Compound & Space group & Case & Theory & Remark & Hall carrier density at 295 K from the absolute value of the average Hall coefficient [×10²² cm⁻³] & Hall mobility per nm of mean free path at 295 K [cm²/Vs] \\
\hline
intermetallic Lu$_2$Pd$_2$Pb & P4/mbm & cell and coordinates from the r²SCAN meta-GGA & r2SCAN + Boltzmann transport with a constant mean free path & this method missed its lab check; the bands' parts of the mean Hall coefficient nearly cancel, so unequal scattering could change even its sign & 24.3 & 0.176 \\
La2Ni2In & Pbam & r2SCAN structure, axes c < a < b & PBEsol + Boltzmann transport with a constant mean free path & the same calculation in r2SCAN missed its lab check; so anisotropic that a polycrystal's value can lie far from the mean & 1.71 & 1.74 \\
intermetallic RhBi$_2$ & P-1 & r2SCAN-relaxed structure, a < b < c & r2SCAN + SOC + Boltzmann transport with a constant mean free path & the same calculation in r2SCAN missed its lab check; without dispersion, so weakly bound layers or chains may lie too far apart & 0.142 & 4.45 \\
Pd13Ga5 & C2/m & r2SCAN structure, axes b < c < a & LAK + Boltzmann transport with a constant mean free path & the same calculation in r2SCAN missed its lab check & 4.08 & 0.729 \\